Computed values

[DFT (r2SCAN)] Nowotny–Juza LiMgAs: formation energy of the most stable exchange antisite pair = 0.34 eV
[hybrid DFT (HSE06)] MgCd2Te3 (space group Cc): formation energy of the most stable exchange antisite pair = 0.00 eV
[DFT (r2SCAN)] SrAg6Si2 (space group P4/mmm): formation energy of the most stable exchange antisite pair = 0.81 eV
[DFT (r2SCAN)] FeV2S4 (space group C2/m): formation energy of the most stable exchange antisite pair = 0.07 eV
[r2SCAN+rVV10] CaYCu (space group Cmcm): formation energy of the most stable exchange antisite pair = 0.52 eV
[DFT (r2SCAN)] Fe4CoAl2 (space group R-3m), elements: metals: formation energy of the most stable exchange antisite pair = -0.44 eV
[DFT (r2SCAN)] ScTaN2 (space group P63/mmc): formation energy of the most stable exchange antisite pair = 2.12 eV
[r2SCAN+rVV10] Sc3SnO (space group Pm-3m): formation energy of the most stable exchange antisite pair = 2.92 eV
[DFT (r2SCAN)] MnCo5Ga2 (space group I4/mmm): formation energy of the most stable exchange antisite pair = -0.30 eV
[DFT (r2SCAN)] CuCd2InS4 (space group I-42m): formation energy of the most stable exchange antisite pair = 0.21 eV
[DFT (r2SCAN)] Ti3Co4Cu (space group R-3m): formation energy of the most stable exchange antisite pair = 0.35 eV
[DFT (r2SCAN)] Ni7Pt (space group Fm-3m): formation energy of the most stable exchange antisite pair = 0.01 eV
[DFT (r2SCAN)] ZrAl4C4 (space group P-3m1): formation energy of the most stable exchange antisite pair = 3.08 eV
[hybrid DFT (HSE06)] TlAs3O8 (space group P-3): formation energy of the most stable exchange antisite pair = 3.60 eV
[hybrid DFT (HSE06)] MgSb2O6 (space group P-31m), elements: metals: formation energy of the most stable exchange antisite pair = 3.63 eV
[DFT (r2SCAN)] Zr2CoNi (space group Fm-3m), elements: metals: formation energy of the most stable exchange antisite pair = -0.09 eV